Calculated properties

We ran r²SCAN on ZnNi<sub>3</sub>La<sub>3</sub> in Cmcm and found that its magnetic moment per atom is 0.00 μB/atom.